Computed values

At the r²SCAN+U level, FeCuBaF₇ (space group C2) shows a largest spin moment within a sphere of 4.03 μB and a best other order less best altermagnet of -1.4 meV per magnetic atom.